PBEsol gives a neutral vacancy on the phosphorus sublattice (V_P) (site 5 of 6) in trigonal Ga5AlP6 (space group P3m1) (supercell size: 36 atoms) a mean outward shift of the defect site's first shell of neighbours of -0.226 Å and a largest shift of a host atom of 0.299 Å. PBEsol gives a neutral vacancy on the oxygen sublattice (v_O) (site 2 of 3) in orthorhombic NbV3O8 (space group Cmmm) (supercell size: 24 atoms) a mean outward shift of the defect site's first shell of neighbours of 0.296 Å and a largest shift of a host atom of 0.422 Å.